hybrid DFT (HSE06) gives a Cu interstitial adjacent to Si-site B in low quartz (SiO$_2$) (charge +1, spin 1/2, about C1 symmetry, nucleus: Si with 4 O at 1.60 to 1.66 Å, 3.4 Å from the atom with the most spin) (remark: the isotropic part lacks core polarization) a principal ²⁹Si hyperfine value (smallest in size) of -4.42 MHz, a principal ²⁹Si hyperfine value (middle in size) of -4.78 MHz and a principal ²⁹Si hyperfine value (largest in size) of -7.41 MHz.

hybrid DFT (HSE06) predicts that Pt on Si's site next to interstitial O in diamond cubic Si (Fd-3m) (charge +1, spin 1/2, about Cs symmetry, nucleus: Si with 1 Pt at 2.33 Å and 3 Si at 2.35 to 2.37 Å, 2.33 Å from the atom with the most spin) (remark: probably depends on the cell's size; the isotropic part lacks core polarization) has a principal ²⁹Si hyperfine value (smallest in size) of -6.07 MHz, a principal ²⁹Si hyperfine value (middle in size) of -6.88 MHz and a principal ²⁹Si hyperfine value (largest in size) of -53.2 MHz.

hybrid DFT (HSE06) gives Si-site Ga in 4H-SiC (P6$_3$mc) (4H polytype, charge 0, spin 1/2, on the hexagonal site of Si, about C1 symmetry, nucleus: Si with 4 C at 1.87 to 1.90 Å, 4.86 Å from the atom with the most spin) (remark: rough, as it's sensitive to the k-mesh; the isotropic part lacks core polarization) a principal ²⁹Si hyperfine value (smallest in size) of 10.6 MHz, a principal ²⁹Si hyperfine value (middle in size) of 19.1 MHz and a principal ²⁹Si hyperfine value (largest in size) of 19.8 MHz.

hybrid DFT (HSE06) gives a H interstitial adjacent to an O vacancy in hafnon (HfSiO$_4$) (charge -2, spin 1/2, about C1 symmetry, nucleus: Si with 3 O at 1.70 to 1.72 Å, 2.7 Å from the atom with the most spin) (remark: the isotropic part lacks core polarization) a principal ²⁹Si hyperfine value (smallest in size) of 37.9 MHz, a principal ²⁹Si hyperfine value (middle in size) of 55.6 MHz and a principal ²⁹Si hyperfine value (largest in size) of 60.4 MHz.

hybrid DFT (HSE06) gives interstitial Si in zinc-blende SiGe (F-43m) (an ordered alloy, charge -1, spin 1/2, about C1 symmetry, nucleus: Si with 1 Si at 2.37 Å and 3 Ge at 2.41 to 2.42 Å, 2.92 Å from the atom with the most spin) (remark: the state is in doubt; probably depends on the cell's size; the isotropic part lacks core polarization) a principal ²⁹Si hyperfine value (smallest in size) of -121 MHz, a principal ²⁹Si hyperfine value (middle in size) of -122 MHz and a principal ²⁹Si hyperfine value (largest in size) of -130 MHz.

hybrid DFT (HSE06) gives a Ta interstitial in beta-Si$_3$N$_4$ (P6$_3$/m) (charge 0, spin 1/2, about S6 symmetry, nucleus: Si with 4 N at 1.73 to 1.74 Å, 5.76 Å from the atom with the most spin, mean of 6 alike) (remark: the isotropic part lacks core polarization) a principal ²⁹Si hyperfine value (smallest in size) of 0.41 MHz, a principal ²⁹Si hyperfine value (middle in size) of 0.68 MHz and a principal ²⁹Si hyperfine value (largest in size) of 0.71 MHz.

hybrid DFT (HSE06) gives a N vacancy adjacent to O-site F in sinoite (Si$_2$N$_2$O) (charge -1, spin 1/2, about C1 symmetry, nucleus: Si with 1 O at 1.63 Å and 3 N at 1.72 to 1.73 Å, 2.99 Å from the atom with the most spin) (remark: the isotropic part lacks core polarization) a principal ²⁹Si hyperfine value (smallest in size) of -30.9 MHz, a principal ²⁹Si hyperfine value (middle in size) of -31.0 MHz and a principal ²⁹Si hyperfine value (largest in size) of -36.9 MHz.